Computed values

According to DFT-PBE, Co₂CeSi₂ (I4/mmm, no. 139) (remark: doubtful: it includes the strain energy of another functional's geometry) has an energy of formation of -0.75 eV per atom.